First-principles data

formula & case & functional & remark & result \\
\hline
HCOOH on θ = 0.25 ML O (hcp hollows, 2×2) on Ru(0001) & coverage 0.99 per nm², intact & r2SCAN+rVV10 & - & deformation energy of the surface 0.06 eV; deformation energy of the adsorbate 0.17 eV; interaction energy of the deformed adsorbate and surface -1.52 eV; nonlocal dispersion term of the adsorption energy -0.27 eV; zero-point energy change on adsorption 0.03 eV; highest harmonic wavenumber of the adsorbate 3081 cm-1 \\
Sb(OEt)3 adsorbed on hydroxylated α-Al2O3(0001), with 15.3 bridging OH per nm² & coverage 0.73 per nm², intact & r2SCAN+rVV10 & - & deformation energy of the surface 0.21 eV; deformation energy of the adsorbate 0.23 eV; interaction energy of the deformed adsorbate and surface -1.83 eV; nonlocal dispersion term of the adsorption energy -0.58 eV \\
Mo(CO)₆(ads) on clean Rh(111) & coverage 1.01 per nm², intact & r2SCAN+rVV10 & at best metastable, as a reacted form is lower in r2SCAN+rVV10 & deformation energy of the surface 0.00 eV; deformation energy of the adsorbate 0.03 eV; interaction energy of the deformed adsorbate and surface -0.65 eV; nonlocal dispersion term of the adsorption energy -0.54 eV \\
SiH₂I₂ on the Si(100)-(2×1):Cl surface, one Cl on every dimer atom & coverage 0.85 per nm², intact & r2SCAN+rVV10 & at best metastable, as a reacted form is lower in r2SCAN+rVV10 & deformation energy of the surface 0.00 eV; deformation energy of the adsorbate 0.00 eV; interaction energy of the deformed adsorbate and surface -0.33 eV; nonlocal dispersion term of the adsorption energy -0.24 eV; zero-point energy change on adsorption 0.01 eV; highest harmonic wavenumber of the adsorbate 2262 cm-1 \\
HexSH adsorbed on bare W(110) & coverage 0.88 per nm², intact & r2SCAN+rVV10 & at best metastable, as a reacted form is lower in r2SCAN+rVV10 & deformation energy of the surface 0.10 eV; deformation energy of the adsorbate 0.08 eV; interaction energy of the deformed adsorbate and surface -2.53 eV; nonlocal dispersion term of the adsorption energy -0.68 eV \\
Al(NMe2)3 adsorbed on α-quartz SiO2(0001) with 9.7 geminal silanols per nm² & coverage 0.70 per nm², intact & r2SCAN+rVV10 & at best metastable, as a reacted form is lower in r2SCAN+rVV10 & deformation energy of the surface 0.01 eV; deformation energy of the adsorbate 0.00 eV; interaction energy of the deformed adsorbate and surface -0.40 eV; nonlocal dispersion term of the adsorption energy -0.29 eV \\
Hf(NEtMe)4 adsorbed on amorphous Si3N4 with 4.3 NH2 and 4.3 NH per nm² & coverage 0.43 per nm², intact & r2SCAN+rVV10 & partly dissociated, with a bond stretched by over 18%; one small patch, and a learned potential made the glass; the surface is metastable, as it has a lower form; a bond of the surface opens & deformation energy of the surface 2.83 eV; deformation energy of the adsorbate 1.98 eV; interaction energy of the deformed adsorbate and surface -6.21 eV; nonlocal dispersion term of the adsorption energy -0.95 eV \\
SF4 adsorbed on hydroxylated monoclinic HfO2(-111), with 2.3 terminal OH and 2.3 bridging OH per nm² & coverage 0.76 per nm², intact & r2SCAN+rVV10 & partly dissociated, with a bond stretched by over 18%; at best metastable, as a reacted form is lower in r2SCAN+rVV10 & deformation energy of the surface 0.69 eV; deformation energy of the adsorbate 1.13 eV; interaction energy of the deformed adsorbate and surface -3.09 eV; nonlocal dispersion term of the adsorption energy -0.27 eV; zero-point energy change on adsorption 0.02 eV; highest harmonic wavenumber of the adsorbate 842 cm-1 \\
SiF₂ adsorption complex on Si₀.₅Ge₀.₅(100)-(2x1) at an hydrogen coverage of one atom per dimer atom & coverage 0.82 per nm², intact & r2SCAN+rVV10 & one random arrangement of the alloy; at best metastable, as a reacted form is lower in r2SCAN+rVV10 & deformation energy of the surface 0.10 eV; deformation energy of the adsorbate 0.03 eV; interaction energy of the deformed adsorbate and surface -0.61 eV; nonlocal dispersion term of the adsorption energy -0.20 eV; zero-point energy change on adsorption 0.03 eV; highest harmonic wavenumber of the adsorbate 779 cm-1 \\
3-hexyne adsorbed on bare Co(0001) & coverage 0.68 per nm², intact & r2SCAN+rVV10 & - & deformation energy of the surface 0.13 eV; deformation energy of the adsorbate 3.17 eV; interaction energy of the deformed adsorbate and surface -6.47 eV; nonlocal dispersion term of the adsorption energy -0.64 eV \\
AlMe2Cl adsorbed on bare tetragonal SrTiO3(001), SrO-ended & coverage 0.83 per nm², intact & r2SCAN+rVV10 & the real surface's reconstruction is left out & deformation energy of the surface 0.52 eV; deformation energy of the adsorbate 0.81 eV; interaction energy of the deformed adsorbate and surface -5.00 eV; nonlocal dispersion term of the adsorption energy -0.36 eV \\
benzene adsorbed on hydroxylated anatase TiO2(001), with 4.7 terminal OH per nm² & coverage 0.78 per nm², intact & r2SCAN+rVV10 & the real surface's reconstruction is left out & deformation energy of the surface 0.03 eV; deformation energy of the adsorbate 0.00 eV; interaction energy of the deformed adsorbate and surface -0.59 eV; nonlocal dispersion term of the adsorption energy -0.30 eV \\
SiMe3(OMe) adsorbed on bare Cu(111) & coverage 1.14 per nm², intact & r2SCAN+rVV10 & - & deformation energy of the surface 0.05 eV; deformation energy of the adsorbate 0.08 eV; interaction energy of the deformed adsorbate and surface -0.80 eV; nonlocal dispersion term of the adsorption energy -0.48 eV \\
SiMe4 adsorbed on TiN(111), with a full layer of O in the places of the next N & coverage 1.08 per nm², intact & r2SCAN+rVV10 & an idealized termination & deformation energy of the surface 0.00 eV; deformation energy of the adsorbate 0.00 eV; interaction energy of the deformed adsorbate and surface -0.36 eV; nonlocal dispersion term of the adsorption energy -0.31 eV \\
H2S adsorbed on Ge(100)-(2×1), with one SH and one H on each dimer, and every SH on the same side of the row & coverage 0.78 per nm², intact & r2SCAN+rVV10 & - & deformation energy of the surface 0.02 eV; deformation energy of the adsorbate 0.00 eV; interaction energy of the deformed adsorbate and surface -0.28 eV; nonlocal dispersion term of the adsorption energy -0.13 eV; zero-point energy change on adsorption 0.04 eV; highest harmonic wavenumber of the adsorbate 2648 cm-1 \\